Simulation summary

tantalum nitride Ta<sub>4</sub>N<sub>3</sub> (I4/mmm), Al<sub>Ta</sub>, ordered alloy, preferred inequivalent site, μ upper bounds from elemental references or spontaneous vacancy formation, without competing compounds by optB86b-vdW on r²SCAN geometries (remark: not checked against measurements) => solution energy (Ta-rich, Al from bulk Al) 0.58 eV, solution energy (N-rich, Al from bulk Al) -0.21 eV
B1 TiC by hybrid DFT (HSE06) (remark: not checked against measurements) => product ρλ of resistivity and mean free path (constant mean free path) 23.6 ×10⁻¹⁶ Ω m²